Computed values

compound  symmetry  method  max. atomic moment [Bohr magnetons]  J<sub>s</sub> [T]  unsigned degree of spin polarisation at E<sub>F</sub> [%]  energy change from FM to the most stable non-FM ordering [meV per magnetic atom]
TiTa7Fe4Ir6Sn8  Pmm2  DFT (r2SCAN)  2.27  0.00  18  -96